Calculated properties

r2SCAN+rVV10 gives a surface Si atom (bonded to 4 O, and to O of the adsorbate; 1.5 Å below the adsorbate-free surface's top heavy atom) beside intact adsorbed Hf(OMe)4 on a-SiO2 (4.1 OH/nm²) (adsorbed at a surface density of 0.69 × 10¹⁴ per cm²) (remark: one small patch, and a learned potential made the glass; the surface is metastable, as it has a lower form) a shortest bond length Si-O of 1.65 Å, a longest bond length Si-O of 1.73 Å and a bond length Si-O (to the adsorbate) of 1.88 Å.